First-principles data

According to vdW-DF-cx, CsRb3Pd2Se4 (Cm, No. 8) (remark: doubtful: it includes the strain energy of another functional's geometry) has an E_mix (ref. Rb2PdSe2 and Cs2PdSe2, both Immm) of 3.954 meV atom⁻¹.